When RbCuPtSe3 (P21/m) is calculated with r²SCAN+rVV10, the N_3d(EF) of Cu in states/(eV·Cu atom) is 0.24, the N_5d(EF) of Pt in states/(eV·Pt atom) is 0.30 and the N_4p(EF) of Se in states/(eV·Se atom) is 0.31.
When TiCrPd14 (#123) is calculated with r²SCAN, the N_3d(EF) of Ti in states/(eV·Ti atom) is 0.37, the N_3d(EF) of Cr in states/(eV·Cr atom) is 1.69 and the N_4d(EF) of Pd in states/(eV·Pd atom) is 1.03.
We ran r²SCAN on GaSiP3 (#62) and found that its N_4s(EF) of Ga in states/(eV·Ga atom) is 0.021, its N_4p(EF) of Ga in states/(eV·Ga atom) is 0.001, its N_3p(EF) of Si in states/(eV·Si atom) is 0.004 and its N_3p(EF) of P in states/(eV·P atom) is 0.029.
When BaCu3Sb2 (#12) is calculated with r²SCAN, the N_5d(EF) of Ba in states/(eV·Ba atom) is 0.22, the N_3d(EF) of Cu in states/(eV·Cu atom) is 0.10, the N_5s(EF) of Sb in states/(eV·Sb atom) is 0.024 and the N_5p(EF) of Sb in states/(eV·Sb atom) is 0.44.